Simulation summary

- monoclinic HfO2, defect pair of a scandium dopant on a hafnium site and an oxygen-site vacancy, charge +2, spin 1/2, on the O site with 3 Hf at a mean 2.08 Å, about C1 symmetry, nucleus: O with 1 Sc at 2.17 Å and 2 Hf at 2.19 to 2.31 Å, with the most spin: DD-PBE0 on HSE06 geometries ¹⁷O hyperfine coupling (Axx + Ayy + Azz)/3 -42.1 MHz, anisotropic ¹⁷O hyperfine coupling constant b (A∥ = a + 2b) -114 MHz, oxygen-17 quadrupole coupling constant (QCC) -12.9 MHz, atomic spin population (Voronoi partitioning) 0.755 electrons
- InGaZnO4 with an amorphous structure, O atom (bonded to 1 In, 1 Ga and 2 Zn; 3.06 Å from the defect) at an O vacancy with one H 2.7 Å away (charge -1; as H on metal; the missing O was bonded to 1 In and 2 Zn; the metals nearest to the vacant site are Zn at 1.2 Å, Zn at 1.8 Å, In at 2.3 Å, Ga at 2.9 Å and Ga at 2.9 Å): r2SCAN meta-GGA (remark: such values missed their lab check; a learned potential made the glass; metals trap two of the electrons, and in HSE06 such forms are almost never as stable as charge +1) ¹⁷O quadrupole coupling C_Q (eQV_zz/h) 1.52 MHz, η (EFG) 0.81
- Zr-O bond breaking by acid hydrolysis (H3O⁺, aqueous) in the ZrF3-OZr(OH)3 cluster model of ZrO2, 3 extra explicit H2O, [etchant] = 1 M, hydrolysis pathway: ωB97M-V/SMD//B3LYP-D4 (remark: this method missed its lab check; the metal has fewer neighbors than in many solids, so may react far more easily than its film; the metal may hold too few waters; ωB97M-V's barriers on metals are below measured ones; forms with a further bridge, which can be much lower, were left out) ΔG‡ component at 25 °C from the electronic energy in vacuum 62.1 kJ/mol, continuum solvation contribution to the Gibbs energy of activation at 25 °C 8.3 kJ/mol, ZPE correction to the activation free energy at 25 °C -9.7 kJ/mol, ΔH_therm contribution to ΔG‡(25 °C) -0.9 kJ/mol, −TΔS contribution to ΔG‡ at 25 °C -0.2 kJ/mol
- diffusion of the interstitial C along the coincidence interface of RuAl(110) with Si-terminated 3C-SiC(111), 13:20 supercell match, relative rotation 16.1°, with the strain (0.8% and -1.3%) applied to SiC: RPBE (remark: the same calculation in r2SCAN missed its lab check; an idealized interface) Em along [001] 1.48 eV, Em along [1-10] 1.48 eV, excess migration barrier over bulk for the easiest direction -0.07 eV, migration barrier in the easiest direction minus the bulk's, plus the segregation energy -0.17 eV
- hydrogen loss from adsorbed SiHI2 (SiHI2* → SiI2* + H*) on the Mo/Si-terminated (110) slab of tetragonal MoSi2: RPBE//rev-vdW-DF2 activation energy (Ea) relative to the adsorbed reactant state 0.84 eV
- Mg_Si in TiSi(210) (Si/Ti-terminated, site depth 3.4 Å), cell axes ordered b < c < a: r2SCAN+rVV10 on rescaled rev-vdW-DF2 geometries (remark: the same calculation in rev-vdW-DF2 missed its lab check on pure metals) substitutional formation energy E_form (Mg supplied by solid magnesium, Si removed to solid silicon) 2.97 eV, ΔE_seg (this site minus the equivalent site at 5.0 Å depth) 0.18 eV
- bare NiSi(010), in the setting Pnma, whose b is the shortest axis, Ti atom (bonded to 4 I, and to 3 Si and 4 Ni of the surface) of intact adsorbed TiI4, coverage 0.89 per nm²: RPBE ΔSCF on r2SCAN+rVV10 geometries (remark: not checked against measurements; the thin slab distorts; the surface is metastable, as it has a lower form; partly dissociated, with a bond stretched by over 18%; at best metastable, as a reacted form is lower; less sure for a transition metal in a compound) core-level Ti 2p3/2 binding-energy shift (relative to Ti bonded to 4 I in gaseous titanium tetraiodide, after adding the adsorbate-free surface's work function) -3.78 eV
- La-doped ZnO (P63mc, 1.39% of Zn sites substituted, 5.9×10²⁰ cm⁻³), periodically repeated neutral dopants, lattice constants fixed at the undoped r2SCAN values, no SOC: LAK on r2SCAN geometries (remark: not checked against measurements) doped-to-undoped band velocity ratio at the Fermi surface, corrected for supercell band folding 0.99, spectral weight of the unfolded band at the Fermi surface 97 %, La contribution to the band at the Fermi level 0.6 %, replaced-atom character of the undoped band at the Fermi surface 0.7 %